DFT results

Sn3SiO8 in P3m1 / MACE-MPA-0 (machine-learned potential) (remark: doubtful: the cell and its end members may not have kept one structure) / formation energy referenced to the P63/mmc phases of SiO₂ and SnO₂ 47.71 meV per atom
SnSiO4 in P63mc / DFT (r2SCAN) (remark: doubtful: the cell and its end members may not have kept one structure) / formation energy referenced to the P63/mmc phases of SiO₂ and SnO₂ 17.28 meV per atom
ordered Sn₀.₂₅Si₀.₇₅O₂ in P3m1 / rigid-ion Morse (force field) (remark: doubtful: the cell and its end members may not have kept one structure) / formation energy referenced to the P63/mmc phases of SiO₂ and SnO₂ 60.34 meV per atom